formula & case & method & remark & quadrupole coupling eQVzz/h of ²⁷Al [MHz] & net spin on the atom (in its Voronoi cell) [electrons] \\
\hline
wurtzite AlN & Mg$_{Al}$-Vac$_{Al}$ complex, charge -1, spin 3/2, about Cs symmetry, nucleus: Al with 4 N at 1.83 to 1.90 Å, 3.88 Å from the atom with the most spin, mean of 2 alike & PBEsol on HSE06 geometries & - & -6.49 & 0.004 \\
alpha-Al$_{2}$O$_{3}$ & C$_{Al}$-Zr$_{Al}$ complex, charge -1, spin 1/2, about C1 symmetry, nucleus: Al with 6 O at 1.81 to 2.04 Å, 3.13 Å from the atom with the most spin & DD-PBE0 on HSE06 geometries & this charge is never the stable one & 3.86 & 0.006 \\